DFT results

compound; space group; case; functional; bulk modulus K [GPa]; measured
Hf6BSnSi; #174; -; PET-OMat-S (machine-learned potential); 127; -
Hf2SeTe3; #6; -; PET-MAD-S 1.6 (machine-learned potential); 19; -
Al2NP; #156; -; LDA; 118; -
FeCoPtNi; #47; -; EAM (force field); 185; -
Al4P3As; #38; -; PET-OMat-S (machine-learned potential); 79; -
Al3As2Sb; P3m1; on the lattice of Ga3As2Sb; PET-OMAD-S (machine-learned potential); 63; -
WNiAl2; Fm-3m; -; PBE; 162; -
In5GaN6; #25; -; PBE; 127; -
YScInN3; #156; -; MACE-MPA-0 (machine-learned potential); 159; -
Sr; Im-3m; -; revPBE; 11; Sr (Fm-3m): bulk modulus = 11.6 GPa (300 K)
TiNi3; Pm-3m; on the lattice of FeNi3; EAM (force field); 247; -
B2NP; #160; -; PET-OMAD-S (machine-learned potential); 220; -